First-principles data

CS2 (Pa-3) by HSE06 (remark: doubtful: it includes the strain energy of another functional's geometry) => E − E(Cmce) 1555 meV/atom
bromine (Br) (I4/mmm) by rVV10 (remark: doubtful) => E − E(Cmce) 125.0 meV/atom
iron disilicide (FeSi2) (I4/mmm) by optB88-vdW (remark: doubtful: it includes the strain energy of another functional's geometry) => E − E(Cmce) 317.3 meV/atom
carbon diselenide (CSe2) (P63/mmc) by SOGGA11 (remark: doubtful: it includes the strain energy of another functional's geometry) => E − E(Cmce) 822.8 meV/atom
CuO (P4/nmm) by SevenNet-0 (machine-learned potential) (remark: doubtful: it includes the strain energy of another functional's geometry) => E − E(Cmce) 39.74 meV/atom